Computed values

| Compound | Symmetry | Theory | Remark | Energy of mixing from SbPS and BiPS in the P1 structure [meV/atom] |
|---|---|---|---|---|
| BiSb3P4S4 | P1, No. 1 | rVV10 | doubtful: the reference from which the result counts may be unsound | 2.294 |